Computed values

C15 PuRh$_{2}$, rhodium-site palladium, 1 in 16
functional: HSE06 hybrid DFT
remark: doubtful: it includes the strain energy of another functional's geometry
substitution energy: -5.6 eV